Calculated properties

* Ni5CuGa4 (P4/mmm), -2.4% biaxial strain in the (001) plane, other dimensions held: GGA-PBEsol calculated band gap 0.00 eV
* Re3Ir (Pm-3m), +1% biaxial strain in the (001) plane: SCAN calculated band gap 0.00 eV
* Ni4AgPdSn8 (C2/m): GGA-PBEsol calculated band gap 0.00 eV
* ordered In0.625Ga0.375Te (Pm), +1.5% biaxial (001) strain at constant perpendicular cell length: HSE calculated band gap 0.00 eV
* CuIr7 (Fm-3m), -3% biaxial strain in the (001) plane, other dimensions held: GGA-PBEsol calculated band gap 0.00 eV
* D022 VPt3, spin-restricted: TM calculated band gap 0.00 eV
* Mn4NiIr3 (I4/mmm): HSE calculated band gap 0.00 eV
* MnFeSi2 (P4/mmm): r²SCAN calculated band gap 0.00 eV